DFT results

With DFT-r2SCAN, we obtain for Mg$_{14}$HfZn [Amm2] a volume per atom of 21.7 Å3/atom. Calculations on Sc$_2$Pd$_4$ZnSn [R$\bar{3}$m] with DFT-r2SCAN (remark: metallic, and in good metals electrons carry most of the heat) yield a bulk-to-shear modulus ratio of 3.48, a longitudinal sound velocity v$_L$ of 4.64 km/s, a transverse sound velocity of 2.12 km/s, an average elastic wave velocity v$_m$ of 2.39 km/s, a Debye temperature of 278 K and a theoretical minimum κ$_L$ of 0.76 W/mK. With r2SCAN+rVV10 shifted to the HSE06 gap, we obtain for C$_{26}$H$_{30}$N$_2$NiO$_4$P$_2$S$_4$ [P$\bar{1}$] a refractive index n for 589 nm light polarised at 13° to the c axis of 1.75, a n(589 nm) at 49° from the a axis of 1.91 and a n(589 nm) at 41° from the a axis of 1.95. With r2SCAN+rVV10, we obtain for K$_2$HgGeBr$_6$ [R3] a mean Bader charge on potassium atoms of 0.87 e, a mean Bader charge on mercury atoms of 0.75 e, a mean Bader charge on germanium atoms of 1.02 e and a mean Bader charge on bromine atoms of -0.59 e. With DFT-r2SCAN, we obtain for La$_3$Ag$_9$Au$_2$ [Immm] a DOS at E$_F$ with SOC of 0.50 per eV per atom. With DFT-r2SCAN, we obtain for CdRhIO$_6$ [P$\bar{3}$1c] a volume per atom of 12.4 Å3/atom. Calculations on CaLa2Pd4Ge3 [P-4m2] with DFT-r2SCAN yield an E$_{form}$ of -0.85 eV atom⁻¹. With r2SCAN+rVV10 shifted to the HSE06 gap, we obtain for Cs$_2$TlBr$_3$ [C2/m] a refractive index in the long-wavelength limit of 1.78, a clamped-ion dielectric permittivity ε(∞) of 3.17, a real part of the complex refractive index at 589 nm of 1.83, a birefringence in the long-wavelength limit of 0.007, an optical anisotropy Δn (589 nm) of 0.008 and a reciprocal dispersive power of 24. With DFT-r2SCAN, we obtain for PdAu$_5$Sn$_8$ [I$\bar{4}$] a ħω_p of 5.05 eV, a Fermi velocity v$_F$ (rms) of 7.75 ×10⁵ m/s, a ρλ of 15.9 ×10⁻¹⁶ Ω m², a smallest intraband plasma frequency of 4.86 eV, a Drude plasma energy (maximum over directions) of 5.41 eV and a resistivity scaling figure of merit ρλ for the best axis of 14.3 ×10⁻¹⁶ Ω m². With DFT-r2SCAN, we obtain for Ti$_6$IrPt [Pm$\bar{3}$] an electron occupation of the 3d subshell per titanium atom of 2.9, a Ti 3d-band center vs. E$_F$ (occupied states) of -1.42 eV, an electron occupation of the 5d subshell per iridium atom of 7.9, an Ir 5d-band center vs. E$_F$ (occupied states) of -3.14 eV, an electron occupation of the 5d subshell per platinum atom of 8.8 and a Pt 5d-band center vs. E$_F$ (occupied states) of -4.15 eV. Calculations on MgNiSi [Pnma] with DFT-r2SCAN yield a K$_0$ of 118 GPa. With DFT-r2SCAN, we obtain for Na$_2$CdOTe [P4/mmm] a mean Bader charge on sodium atoms of 0.84 e, a mean Bader charge on cadmium atoms of 0.91 e, a mean Bader charge on oxygen atoms of -1.36 e and a mean Bader charge on tellurium atoms of -1.23 e. Calculations on Sr$_2$Fe$_2$O$_5$ [Pbcm] with r2SCAN+U yield a m$_e$* of 15.00 m₀. Calculations on Sc$_2$InTe$_4$ [Cmcm] with r2SCAN+rVV10 yield an elastic modulus c$_{11}$ of 95.5 GPa, an elastic modulus c$_{12}$ of 30.5 GPa, an elastic modulus c$_{13}$ of 20.4 GPa, an elastic modulus c$_{22}$ of 85.2 GPa, an elastic modulus c$_{23}$ of 32.4 GPa and an elastic modulus c$_{33}$ of 86.6 GPa. With DFT-r2SCAN, we obtain for SrPd$_2$GeP [I4mm] a shear modulus of elasticity of 44.9 GPa, an elastic modulus of 117 GPa, a negative ratio of transverse to axial strain of 0.30, a density ρ of 7.17 g/cm³, a B of 98.8 GPa and a universal anisotropy of 0.46. With DFT-HSE06, we obtain for Ni$_3$Au$_3$Te$_8$ [R$\bar{3}$m] a largest absolute integrated magnetization in any Ni atomic sphere of 0.97 Bohr magnetons. With DFT-r2SCAN, we obtain for Zn7Ga3 [C2/m] (remark: metallic, and in good metals electrons carry most of the heat) a bulk-to-shear modulus ratio of 2.93, a longitudinal sound velocity v$_L$ of 3.84 km/s, a transverse sound velocity of 1.86 km/s, an average elastic wave velocity v$_m$ of 2.09 km/s, a Debye temperature of 249 K and a theoretical minimum κ$_L$ of 0.67 W/mK. Calculations on Rb$_3$Sc$_2$Cl$_9$ [R$\bar{3}$c] with r2SCAN+rVV10 yield a mean Bader charge on rubidium atoms of 0.89 e, a mean Bader charge on scandium atoms of 1.99 e and a mean Bader charge on chlorine atoms of -0.74 e. Calculations on MgCu$_3$ [I4/mmm] with DFT-r2SCAN yield an E$_{form}$ of -0.03 eV atom⁻¹. With DFT-r2SCAN, we obtain for ZrPtAl [P$\bar{6}$2m] a volume per atom of 17.7 Å3/atom. Calculations on Rb$_4$PbO$_4$ [P$\bar{1}$] with DFT-r2SCAN yield a m$_e$* of 0.54 m₀. With DFT-r2SCAN, we obtain for La$_6$Ni$_2$N [P2$_1$/c] a nearest-neighbour La–N distance of 2.52 angstrom and a nearest-neighbour La–Ni distance of 2.73 angstrom. With DFT-r2SCAN, we obtain for Sc$_3$Pd$_2$Zn$_9$ [Immm] a Re ε$_r$ at 633 nm wavelength of -11 and an imaginary permittivity ε″ at 633 nm of 17. Calculations on Y$_4$Sc$_3$ [I4/mmm] with DFT-r2SCAN yield a Sc–Sc nearest-neighbor distance of 3.23 angstrom and a nearest-neighbour Y–Sc distance of 3.41 angstrom.